Simulation summary

Formula; System; Theory; Remark; Harmonic vibrational frequency (intensity-weighted average) [1/cm]
(101) surface of α-cristobalite SiO2 with 4.9 Q³ silanols/nm²; band of the antisymmetric C-H stretch of CH3 bonded to Si (6 modes per cell) at the reacting site before the step O-SiMe3* + SiCl4 → O-SiCl3* + SiMe3Cl (earlier: SiMe3(NMe2) binds at O-H and loses NMe2 as HNMe2), A_cell = 1.6 nm²; PBEsol; such values missed their lab check in r2SCAN+rVV10; 3036